| compound | case | theory | remark | Gibbs free energy increase at 25 °C between the two points that define the ωB97M-V barrier [kJ mol⁻¹] |
|---|---|---|---|---|
| the aqueous cleavage of the Ge-Sn bond of GeH3-SnH3 (a cluster model of GeSn) by F⁻ | 3 further explicit waters, etchant at 1 mol/L, direct path with no adduct | B3LYP-D4/C-PCM | this method missed its lab check | 149.1 |
| aqueous Si(OSiH₃)(OH)F-OSiH₃ + F⁻ reaction (Si–O cleavage, SiO₂ cluster model) | 1 M etchant, 3 more waters treated explicitly, associative channel | B3LYP-D4/C-PCM | this method missed its lab check | 59.3 |
| NH₃-mediated Si–O bond scission in the SiO₂ model cluster SiF₃-OSi(OH)₃ in water | 1 M etchant, 3 more waters treated explicitly, associative channel | B3LYP-D4/C-PCM | this method missed its lab check | 75.7 |
| aqueous cleavage of the Si-N bond of Si(NHSiH3)3-NH2 (a cluster model of silicon nitride) by water (helped by acetic acid) | 1 M etchant, 3 more waters treated explicitly, associative channel | B3LYP-D4/C-PCM | this method missed its lab check; ωB97M-V's Si-N barriers are far below those from measured etch rates | 54.6 |
| the aqueous cleavage of the Si-N bond of SiF-NH at a corner of the cage Si4(NH)6, whose other corners bear H (a cluster model of silicon nitride) by HF with H3O⁺ | 3 further explicit waters, etchant at 1 mol/L, its parts already together, associative path | B3LYP-D4/C-PCM | this method missed its lab check; ωB97M-V's Si-N barriers are far below those from measured etch rates | 18.4 |
| aqueous cleavage of the Si-O bond of SiH-O at a corner of the cage Si4O6, whose other corners bear H (a cluster model of hydrogen silsesquioxane) by water (helped by H3PO4) | 1 M etchant, 3 more waters treated explicitly, associative channel | B3LYP-D4/C-PCM | this method missed its lab check; a lower path may exist | 48.9 |
| the aqueous cleavage of the Ge-Ge bond of Ge(OGeH3)3-GeH3 (a cluster model of germanium under its native oxide) by water | 3 further explicit waters, in pure water, associative path | B3LYP-D4/C-PCM | this method missed its lab check; ωB97M-V's barriers for Ge and SiGe are far above those from measured etch rates | 160.9 |
| reaction in which H₂O₂ in water oxidizes the germanium–silicon bond of the SiGe model cluster GeF₃-SiH₃ | extra explicit H2O: 3, etchant: 1 mol/L, reaction type: multistep oxidation | B3LYP-D4/C-PCM | this method missed its lab check; another path, with a much lower barrier, may be taken instead; ωB97M-V's barriers for Ge and SiGe are far above those from measured etch rates | 45.6 |